Computed values

r2SCAN, for the best-conducting or the mean polarisation run on Ni₅Si in Cmmm, #65 (remark: above a zero of ε1 at 4.23 eV that is too damped to count) finished: lowest plasmon energy for the most conductive or the average polarisation = 18.87 eV
r2SCAN+rVV10 run on LaY₃Se₄ in R3̄m, #166 finished: D_calc = 6.06 g/cm3, decomposition energy (negative if stable) = 0 meV/atom, energy of cohesion = 5.60 eV atom⁻¹, DOS at the Fermi level = 0.49 per eV per atom
DD-r2SCANH with spin-orbit coupling run on stannite-type CuZn₂InSe₄ finished: calculated energy gap = 1.48 eV
r2SCAN meta-GGA run on Nb₃GaN in Cmcm, #63, (130) slab finished: surface energy = 1.76 J m-2
r2SCAN meta-GGA run on Cs₂OsO₅ in Fmm2, #42 finished: total magnetic moment per atom = 0.00 μB/atom
r2SCAN meta-GGA run on Cu3AlS4 in I-42m finished: total magnetic moment per atom = 0.00 μB/atom
Meep, on r2SCAN with the gap of HSE06 run on Na₂TeO₃ in P2₁/c, #14 finished: flat-lens zone efficiency at λ = 365 nm = 53.7 %
r2SCAN meta-GGA run on LiBa₂Fe₂N₃ in C2/c, #15 finished: degree of cancellation of the positive thermal expansivity contribution by negative-γ phonon modes at T = 300 K (r2SCAN meta-GGA) = 0.00 %, mean linear thermal expansion coefficient at 300 K within the full quasi-harmonic approximation (r2SCAN) = 13.1 ppm/°C
r2SCAN+D4 run on AsSe2 in C2 finished: E_f = -0.10 eV atom⁻¹
r2SCAN meta-GGA run on Ho2Hg3Pb3 in Pmmm finished: ρph(300 K) along the best-conducting direction (r2SCAN) = 28.26 μΩ-cm
r2SCAN meta-GGA run on LaMnSbO₆ in P312, #149 finished: highest magnetic moment on any atom = 2.52 μB, saturation magnetic polarisation Js = 0.00 T, energy advantage of parallel spin alignment over the best alternative arrangement = -3 meV per magnetic atom
r2SCAN meta-GGA run on MoCrAl2B2 in Amm2 finished: D_calc = 5.69 g/cm3, decomposition energy (negative if stable) = 31 meV/atom, energy of cohesion = 5.15 eV atom⁻¹, DOS at the Fermi level = 0.24 per eV per atom
r2SCAN meta-GGA run on LaAg₂Al₃ in P6/mmm, #191 finished: cell volume per atom = 19.9 A^3/atom
r2SCAN meta-GGA run on Li₂BeSiS₄ in Pc, #7, (010) slab finished: surface energy = 0.34 J m-2
r2SCAN meta-GGA run on DyRuB₂ in Pnma, #62 (remark: 4f moments left out) finished: total magnetic moment per atom = 0.00 μB/atom
r2SCAN meta-GGA run on Y₃Bi₂Te in I4/mmm, #139 finished: total magnetic moment per atom = 0.00 μB/atom
HSE06 hybrid DFT run on LiCaAlN₂ in P2₁/c, #14 finished: calculated smallest direct band-gap energy Eg,dir = 4.04 eV
r2SCAN+rVV10 run on Nd2N in R-3m, (10-14) surface finished: surface energy = 1.02 J m-2
HSE06 hybrid DFT run on Mg₂AsN₃ in Cmc2₁, #36 finished: calculated smallest direct band-gap energy Eg,dir = 4.25 eV
Boltzmann equation in r2SCAN run on Li₂Se₂ in P6₃/mmc, #194, temperature: 300 finished: mean relative phonon linewidth at 300 K (BTE, r2SCAN) = 18.29 %
r2SCAN+U run on SrCuZnF₇ in P2₁/c, #14 finished: calculated smallest direct band-gap energy Eg,dir = 1.50 eV, calculated band gap including spin-orbit coupling = 1.49 eV
HSE06+D3 run on ScSbS3 in Pnma finished: cell volume per atom = 21.7 A^3/atom
r2SCAN+DMFT at 600 K with a fixed double counting run on FeCoP in Pnma, #62 finished: sensitivity of the electrical resistivity to a factor-of-ten decrease in the assumed scattering rate = 6 %, κe(600 K) from paramagnetic DMFT = 6.8 W m-1 K-1
r2SCAN meta-GGA run on NaMg₄Ga in Pmma, #51, (102) slab finished: surface energy = 0.56 J m-2
r2SCAN meta-GGA run on TiW₂Si₆ in C222, #21, (201) slab finished: surface energy = 1.93 J m-2
r2SCAN meta-GGA run on Zr₃N in R3̄c, #167 finished: cell volume per atom = 18.2 A^3/atom
r2SCAN, for the best-conducting or the mean polarisation run on CuZn₇ in Fm3̄m, #225 finished: lowest plasmon energy for the most conductive or the average polarisation = 12.07 eV
r2SCAN meta-GGA run on Ba3Lu4O9 in R3 finished: static εr = 29.0
r2SCAN+rVV10 run on Cu₂SiSe₃ in Cc, #9, (010) slab finished: surface energy = 0.54 J m-2
r2SCANh run on Pb₄SnTe₅ in R3̄m, #166 finished: calculated energy gap = 1.13 eV; vs lab value: Pb0.8Sn0.2Te (alloy, Fm-3m): band gap = 0.21 eV (300 K, p-type, near-surface region, from extrapolation of capacitance curve, electrolyte capacitance-voltage)
HSE06 hybrid DFT run on delafossite YCuO₂ in R3̄m, #166 finished: calculated energy gap = 3.92 eV; vs lab value: YCuO2 (phase not stated): optical gap = 3.5 eV
r2SCAN meta-GGA run on Rb₄RuO₅ in C2, #5, (111̄) slab finished: surface energy = 0.32 J m-2